Compound  Space group  Method  Result
Sc5RuGa4  P4/mmm  r2SCAN meta-GGA  electrons per atom (filled shells, Ga 4p) 2.4; band centre from the Fermi level (filled shells, Ga 4p) -2.59 eV
TaNiP2  Pnma, #62  r2SCAN meta-GGA  states at Fermi level with spin-orbit coupling 0.26 per eV per atom; cohesive energy with spin-orbit coupling 5.46 eV/atom
Mo2MnB2  P4/mbm, #127  r2SCAN meta-GGA  volume 11 Å³/atom
C9H18CoN3OS2  P-1, #2  r2SCAN+rVV10  electrons per atom (filled shells, N 2p) 3.1; band centre from the valence band top (filled shells, N 2p) -6.48 eV; electrons per atom (filled shells, H 1s) 0.7; band centre from the valence band top (filled shells, H 1s) -6.43 eV; electrons per atom (filled shells, Co 3d) 7.5; band centre from the valence band top (filled shells, Co 3d) -1.83 eV